At the HSE06 level, the zinc–lithium complex (Zn_Ga–Li_Zn) in InGaZnO4 (IGZO) (P2/m) (Ga and Zn ordered in rows, charge +1, spin 3/2, about C1 symmetry, nucleus: Ga with 5 O at 1.87 to 2.14 Å, 1.91 Å from the atom with the most spin) shows a net spin on the atom (in its Voronoi cell) of -0.011 electrons, a net s spin on the atom (in its PAW sphere) of -0.005 electrons and a net p spin on the atom (in its PAW sphere) of -0.010 electrons.

According to HSE06, the yttrium–aluminum complex (Y_La–Al_La) in hexagonal lanthana (charge -1, spin 1/2, about Cs symmetry, nucleus: La with 7 O at 2.34 to 2.74 Å, 6.64 Å from the atom with the most spin, mean of 2 alike) has a net spin on the atom (in its Voronoi cell) of 0.004 electrons, a net d spin on the atom (in its PAW sphere) of 0.002 electrons and a net f spin on the atom (in its PAW sphere) of 0.001 electrons.

At the DD-PBE0 on HSE06 geometries level, indium on the phosphorus site (In_P) in cubic indium phosphide (F-43m) (charge +3, spin 1/2, about Cs symmetry, nucleus: In with 4 P at 2.54 to 2.61 Å, 5.8 Å from the atom with the most spin, mean of 2 alike) (remark: this charge is never the stable one) shows a net spin on the atom (in its Voronoi cell) of 0.018 electrons.

At the DD-PBE0 on HSE06 geometries level, N on O's site next to N on O's site in HfSiO4 (I41/amd) (charge +1, spin 1/2, about C1 symmetry, nucleus: Hf with 7 O at 2.09 to 2.28 Å and 1 N at 2.39 Å, 3.27 Å from the atom with the most spin) (remark: a lower, rearranged state exists) shows a net spin on the atom (in its Voronoi cell) of 0.027 electrons.

At the PBEsol on HSE06 geometries level, interstitial manganese (Mn_i) in diamond-cubic germanium (at the measured lattice, charge +2, spin 5/2, about Td symmetry, nucleus: Ge with 4 Ge at 2.44 to 2.45 Å, 4.71 Å from the atom with the most spin, mean of 12 alike) shows a net spin on the atom (in its Voronoi cell) of 0.009 electrons.

At the r²SCAN on HSE06 geometries level, Ti on Si's site next to interstitial F in 4H-SiC (P63mc) (4H polytype, charge 0, spin 1/2, on the quasi-cubic site of Si, about Cs symmetry, nucleus: C with 4 Si at 1.86 to 1.89 Å, 3.89 Å from the atom with the most spin, mean of 2 alike) (remark: this charge is never the stable one) shows a net spin on the atom (in its Voronoi cell) of 0.011 electrons.

At the DD-PBE0 on HSE06 geometries level, C on O's site next to Mg on Hf's site in HfO2 (Pca21) (charge +1, spin 1/2, on the O site with 3 Hf at a mean 2.10 Å, about C1 symmetry, nucleus: Hf with 6 O at 2.10 to 2.26 Å and 1 C at 2.26 Å, 2.26 Å from the atom with the most spin) (remark: the electron may be partly the host's own) shows a net spin on the atom (in its Voronoi cell) of 0.058 electrons.

At the DD-PBE0 on HSE06 geometries level, Sc on Zr's site next to a vacancy of O in monoclinic ZrO2 (P21/c) (charge 0, spin 1/2, on the O site with 3 Zr at a mean 2.09 Å, about C1 symmetry, nucleus: Sc with 6 O at 2.06 to 2.22 Å, part of the defect, 4.16 Å from the atom with the most spin) shows a net spin on the atom (in its Voronoi cell) of 0.123 electrons.

According to DD-PBE0 on HSE06 geometries, chromium at the silicon position (Cr_Si) in zinc-blende Si0.5Ge0.5 (F-43m) (an ordered alloy, charge 0, spin 1, about Td symmetry, nucleus: Si with 4 Ge at 2.40 Å, 5.53 Å from the atom with the most spin, mean of 6 alike) (remark: may be spin-contaminated) has a net spin on the atom (in its Voronoi cell) of -0.001 electrons.

At the DD-PBE0 on HSE06 geometries level, molybdenum at the tin position (Mo_Sn) in rutile tin dioxide (P4_2/mnm) (charge 0, spin 1, about C2h symmetry, nucleus: Sn with 6 O at 2.05 to 2.07 Å, 3.72 Å from the atom with the most spin, mean of 2 alike) shows a net spin on the atom (in its Voronoi cell) of 0.003 electrons.

According to PBEsol on HSE06 geometries, Hf on Al's site next to Mg on Al's site in α-Al2O3 (R-3c) (charge -1, spin 1/2, about C3 symmetry, nucleus: Hf with 6 O at 2.05 to 2.14 Å, part of the defect and with the most spin) has a net spin on the atom (in its Voronoi cell) of 0.501 electrons.

At the r²SCAN on HSE06 geometries level, osmium at the titanium position (Os_Ti) in tetragonal STO (charge -1, spin 1/2, about C4h symmetry, nucleus: Os with 6 O at 1.99 to 2.02 Å, part of the defect and with the most spin) (remark: some of the distortion may be the host's own) shows a net spin on the atom (in its Voronoi cell) of 0.730 electrons.

At the PBEsol on HSE06 geometries level, Ga on Si's site next to Ge on Si's site in alpha-quartz SiO2 (P3221) (charge +1, spin 1, about C1 symmetry, nucleus: Si with 4 O at 1.58 to 1.70 Å, 3.57 Å from the atom with the most spin) (remark: not a gapped ground state in this method) shows a net spin on the atom (in its Voronoi cell) of -0.010 electrons.

According to HSE06, the zinc–silicon complex (Zn_Ga–Si_As) in zinc-blende gallium arsenide (charge -1, spin 1/2, about C3v symmetry, nucleus: Ga with 1 Si at 2.38 Å and 3 As at 2.46 to 2.49 Å, 2.38 Å from the atom with the most spin, mean of 3 alike) has a net spin on the atom (in its Voronoi cell) of 0.014 electrons, a net s spin on the atom (in its PAW sphere) of -0.001 electrons, a net p spin on the atom (in its PAW sphere) of 0.003 electrons and a net d spin on the atom (in its PAW sphere) of 0.008 electrons.

At the DD-PBE0 on HSE06 geometries level, the vacancy–tungsten complex (Va_O–W_Hf) in ordered Hf0.5Zr0.5O2 (Pc) (polar orthorhombic phase, Hf and Zr in alternate (001) planes, charge +3, spin 1/2, on the O site with 2 Hf and 2 Zr at a mean 2.19 Å, about C1 symmetry, nucleus: Zr with 7 O at 2.03 to 2.32 Å, 3.4 Å from the atom with the most spin) shows a net spin on the atom (in its Voronoi cell) of 0.010 electrons.

According to PBEsol on HSE06 geometries, Zn on Ga's site next to a vacancy of P in zinc-blende GaP (F-43m) (charge +1, spin 1/2, about C3v symmetry, nucleus: P with 4 Ga at 2.32 to 2.39 Å, 2.32 Å from the atom with the most spin, mean of 6 alike) (remark: this charge is never the stable one) has a net spin on the atom (in its Voronoi cell) of 0.014 electrons.